## Cd₄Se₅Zn in R3m
r2SCAN+rVV10 results
lattice contribution to the thermal conductivity along a at 300 K (Boltzmann transport, r2SCAN functional): 4.35 W/(m K)
lattice thermal conductivity along the b axis at 300 K (BTE, r2SCAN): 4.35 W/(m K)
κL along c at 300 K (r2SCAN-BTE): 3.68 W/(m K)
MFP below which phonons contribute 50% of κ_lat at 300 K (r²SCAN, BTE): 84.7 nm
direction-averaged phonon thermal conductivity of the isotopically pure crystal at 300 K from the Boltzmann transport equation with r2SCAN: 4.19 W/(m K)
4-phonon to total scattering rate ratio for heat-carrying modes (phonon BTE, r2SCAN, 300 K): 29.9 %

## MgZnTeSe in R3m
r2SCAN+rVV10 results
lattice contribution to the thermal conductivity along a at 300 K (Boltzmann transport, r2SCAN functional): 6.96 W/(m K)
lattice thermal conductivity along the b axis at 300 K (BTE, r2SCAN): 6.96 W/(m K)
κL along c at 300 K (r2SCAN-BTE): 7.67 W/(m K)
MFP below which phonons contribute 50% of κ_lat at 300 K (r²SCAN, BTE): 53.6 nm
direction-averaged phonon thermal conductivity of the isotopically pure crystal at 300 K from the Boltzmann transport equation with r2SCAN: 7.54 W/(m K)
4-phonon to total scattering rate ratio for heat-carrying modes (phonon BTE, r2SCAN, 300 K): 21.6 %